Calculated properties

[r2SCAN] near-interfacial V_O in an amorphous Al2O3/SiO2 bilayer, both layers amorphous, 5.2 Å into the amorphous Al2O3 from interface 1, at a site bonded to 4 Al (remark: one site in one model; the glass itself may hold the carrier; a nearby site is lower; a lower state of another sort isn't counted; includes a wider rearrangement of the stack; a lower structure may be missing; the same calculation in HSE06 missed its lab check): thermodynamic transition level ε(+2/0) relative to the valence band maximum of amorphous Al2O3 = 3.46 eV